Ru self-diffusion along the (21-31) twin boundary in hcp Ru / DFT (PBEsol) (remark: the same calculation in r2SCAN missed its lab check) / E_vf of Ru: 1.50 eV / formation energy E_f of the Ru self-interstitial defect: 1.76 eV